First-principles data

SevenNet-0 (machine-learned potential) gives F6 Pb1 W1 (R-3, no. 148) a lowest optical phonon at the zone centre (negative if imaginary) of 75.75 cm⁻¹.
DFT-r2SCAN gives C2 Hf3 (P-3m1, no. 164) a lowest optical phonon at the zone centre (negative if imaginary) of 92.31 cm⁻¹.
DFT-HSE06 gives K1 P2 Rb1 Zn2 (P-3m1, no. 164) a lowest optical phonon at the zone centre (negative if imaginary) of 55.79 cm⁻¹.
DFT-PBEsol predicts that Be1 Te2 Zn1 (R3m, no. 160) (+4.5% biaxial strain in the (0001) plane) has a lowest optical phonon at the zone centre (negative if imaginary) of 54.36 cm⁻¹, a mean lattice thermal conductivity at 300 K of 14.64 W/(m K), a lattice thermal conductivity across the c axis at 300 K of 14.77 W/(m K), a lattice thermal conductivity along the c axis at 300 K of 14.39 W/(m K) and a mean lattice thermal conductivity at 300 K with a single isotope of each element of 15.43 W/(m K).
DFT-PBEsol predicts that N3 Ta2 Ti1 (P63/mmc, no. 194) has a lowest optical phonon at the zone centre (negative if imaginary) of 68.54 cm⁻¹, a resistivity from phonons at 300 K (in the basal plane) of 33.88 μΩ cm, a resistivity from phonons at 300 K (along c) of 62.27 μΩ cm, an electron-phonon coupling constant λ of 0.541 and an electrons' mean free path at 300 K of 3.947 nm.
DFT-PBEsol gives F6 Li2 Na1 Zn1 (Fm-3m, no. 225) a lowest optical phonon at the zone centre (negative if imaginary) of -227.7 cm⁻¹.
DFT-PBEsol gives As1 Bi2 Sb5 Ti4 (Amm2, no. 38) (+1.2% biaxial strain in the (010) plane) a lowest optical phonon at the zone centre (negative if imaginary) of 63.88 cm⁻¹.
DFT-PBEsol predicts that C3 Lu2 N6 (R-3c, no. 167) (-0.8% uniaxial strain along [1-100]) has a lowest optical phonon at the zone centre (negative if imaginary) of 52.49 cm⁻¹, a mean electronic relative permittivity of 3.959 and a long-wavelength refractive index (mean over directions) of 1.990.
DFT (LDA) gives Ca2 Mg1 N1 P1 (P4/mmm, no. 123) a lowest optical phonon at the zone centre (negative if imaginary) of 41.06 cm⁻¹.
HISS gives K2ThCu2S4 (C2/m) (at 6 GPa) a lowest optical phonon at the zone centre (negative if imaginary) of 84.48 cm⁻¹.
DFT-PBEsol gives cubic CaZrF6 (Fm-3m) (+1.6% biaxial strain in the (001) plane) a lowest optical phonon at the zone centre (negative if imaginary) of 50.91 cm⁻¹, a mean electronic relative permittivity of 1.968, a long-wavelength refractive index (mean over directions) of 1.403 and a birefringence (extraordinary less ordinary index) of 0.000.
DFT-PBEsol predicts that Cu1 La1 Si1 (P63/mmc, no. 194) has a lowest optical phonon at the zone centre (negative if imaginary) of 81.76 cm⁻¹.
SevenNet-0 (machine-learned potential) predicts that Au1 Cd1 Sn1 (F-43m, no. 216) (on the lattice of AgAuSn) has a lowest optical phonon at the zone centre (negative if imaginary) of 100.0 cm⁻¹.
DFT-PBEsol predicts that Hf1 Hg1 La1 P3 (P21/m, no. 11) has a lowest optical phonon at the zone centre (negative if imaginary) of 46.14 cm⁻¹.
DFT-PBEsol gives orthorhombic lanthanum tantalate (-3% biaxial strain in the (100) plane) a lowest optical phonon at the zone centre (negative if imaginary) of 16.22 cm⁻¹.
PET-OMat-S (machine-learned potential) gives Zr2PdSb3 (P-4m2) (+3% biaxial strain in the (001) plane) a lowest optical phonon at the zone centre (negative if imaginary) of 56.93 cm⁻¹.